Formula; System; Functional; Remark; Result
substitutional N at the O site in amorphous InGaZnO4 quenched at 270 K/ps; O site with Ga–O = 1.89 Å and Zn–O = 2.04, 2.04, 2.10 Å before defect formation, EF = E_CBM, chemical potentials from ½N2 and ½O2; HSE06; "a learned potential made the glass; not checked against measurements, and a related check on crystals missed; a single hole may be bound too weakly; one site in one model; may include the glass's own relaxation"; E_form, charge state 0 4.95 eV
HCl adsorbed on α-quartz SiO2(0001) with 9.7 geminal silanols per nm²; coverage 0.70 per nm², intact; RPA+rSE@PBEsol//r2SCAN+rVV10; not checked against measurements; electronic adsorption energy ΔE_ads, exothermic negative -0.20 eV
gas-phase reaction Al(CH3CH(CH2)CH3)3 → AlH(CH3CH(CH2)CH3)2 + CH3C(CH2)CH3; -; transition-state theory on ωB97M(2)//PBE0-D3(BJ) with Lindemann falloff; the same calculation in ωB97M-V missed its lab check on main-group rates; log10 k (s⁻¹) at 300 °C in 100 Pa N2 3.3
cyclic adsorbate cyclo[CCCH2CH2CCHCHCH2] on a Rh(211) slab; -; RPBE//rev-vdW-DF2; the same calculation in rev-vdW-DF2 missed its lab check; ΔEf [CH4(g)/H2(g) reference] 10.26 eV
hydrogenated amorphous silicon carbonitride (SiCN:H) with 39% H (modelled as Si36N22C28H54); reaction Si-C + H2 → Si-H + H-C of one molecule with one Si-C bond, at one 1.92 Å bond picked for a low transition state, with the attacked Si bonded to 2 N and 2 C, and the leaving C to 1 H and 3 Si at angles of 93°, 102° and 146° to the bond; r2SCAN+rVV10; "this method missed its lab check on reaction energies; the glass is a bond-switching model"; energy of reaction from the separated gas molecule and glass, negative when energetically favored -0.33 eV
initially clean Mo(110) after adsorption of 7.2 Br atoms per nm²; removal of one surface atom as Mo(g), surface area of 0.84 nm² per cell; RPBE//r2SCAN+rVV10; "not checked against measurements; an upper bound"; E_removal (easiest site found, any ligands from the surface) 6.45 eV
hydroxylated m-HfO2(-111) with 2.3 terminal and 2.3 bridging OH groups per nm²; band of the O-H stretch of hydrogen-bonded OH bonded to two Hf (one mode per cell) at the reacting site before the step O-H* + ZnEt2 → O-ZnEt* + C2H6, in-plane cell area of 1.3 nm²; PBEsol; such values missed their lab check in r2SCAN+rVV10; ν̃_harm 2688 cm⁻¹
the reaction Ru(dmpd)2* → Ru(dmpd)* + dmpd* on Ru(0001); dmpd: 2,4-dimethylpentadienyl; rev-vdW-DF2; "the saddle is mainly another motion than the bond's breaking; further bonds break past the saddle"; "Ru-C bond length in the transition state (breaking bond) 2.24 Å; transition-state imaginary-mode wavenumber with immobile slab atoms, sign dropped 95 cm⁻¹; net Bader charge on the adsorbate in the activated complex -0.29 e; zero-point energy correction to the forward activation energy -0.13 eV"
non-crystalline Ga-Zn oxide of metal composition Ga:Zn = 5:1; "O atom (neighbours Ga at 1.82 Å (which has 3 O), Ga at 1.91 Å (5 O), Zn at 1.97 Å (5 O); 2.67 Å from the defect) at an O vacancy holding one H (charge 0; as H on metal; the missing O was bonded to 2 Ga and 1 Zn; nearest metals Ga at 1.7 Å, Ga at 1.8 Å, Zn at 2.4 Å, Ga at 2.9 Å and Ga at 3.1 Å)"; LAK on r2SCAN geometries; "a learned potential made the glass; this form is never the stable one in HSE06"; "Ns↑ − Ns↓ in the atom's PAW sphere 0.003 electrons; p contribution to the atom's net spin in its projector augmented-wave (PAW) sphere 0.063 electrons"
clean distorted cubic TaN(100) surface with an adsorbed Cu_2 cluster; lowest-energy 3D or upright configuration; PBEsol; "the heaped form may be barely stable, or a saddle; a soft, vacancy-free slab, unlike the real crystal"; "shortest intracluster Cu–Cu distance 2.20 Å; d_min(N_surf) 1.85 Å; overall charge state of the cluster from Bader charge analysis -0.18 e; Σm_Hirshfeld over the cluster atoms (spin only) 0.0 μ_B; metal–support adhesion energy of the whole cluster, with the free cluster held in its adsorbed shape (positive if bound) 2.37 eV"
cyclo[C(CH2CH3)CH2CH2CH2CH2] adsorbed on Si-terminated IrSi(011) (axes b < a < c); -; RPBE//rev-vdW-DF2; the same calculation in rev-vdW-DF2 missed its lab check; ΔEf [CH4(g)/H2(g) reference] 6.32 eV
non-crystalline In-Zn oxide of metal composition In:Zn = 1:3; "O atom (bonded to 1 In and 3 Zn; to 1 In and 4 Zn without the defect; 3.22 Å from the defect) at an O vacancy holding one H (charge -1; as H on metal; the missing O was bonded to 1 In and 3 Zn; nearest metals Zn at 1.5 Å, Zn at 1.7 Å, Zn at 1.8 Å, Zn at 2.6 Å and Zn at 2.9 Å)"; LAK on r2SCAN geometries; "such values missed their lab check; a learned potential made the glass; metals trap two of the electrons, and in HSE06 such forms are almost never as stable as charge +1"; ¹⁷O NMR quadrupolar coupling parameter C_Q -3.28 MHz
InCl2⁻ formation by electron attachment to gas-phase InCl2Br with loss of a neutral bromine atom; -; CCSD(T)//ωB97X-D3(BJ); not checked against measurements; thermochemical threshold Eth(0 K) -0.17 eV
unimolecular decomposition of PdOCl(g) to PdO(g) and Cl(g); -; ωB97M-V//ωB97X-D3(BJ); not checked against measurements; bond cleavage energy at 0 K 2.86 eV
(111)-oriented germanium in which every top surface atom carries one H atom; etch step (*Ge)3GeF + HF(g) → (*Ge)2GeF2 + *GeH (HF breaking the Ge-Ge back bond), simulation cell of 1.25 nm²; RPBE//r2SCAN+rVV10; r2SCAN+rVV10 missed its lab check on barriers; "activation energy from the adsorbed state 2.12 eV; relative TS energy (separated reactants = 0) 1.94 eV; back-reaction barrier 1.21 eV"
the gas-phase reaction CH2CHC(O)CHCHCCH → CH2CHCO + CHCHCCH; -; a collision-limit estimate on ωB97M(2)//PBE0-D3(BJ) with Lindemann falloff; not checked against measurements; log10(k_max / s⁻¹) at 300 °C in 100 Pa N2, with k_max an upper bound on the rate constant -16.9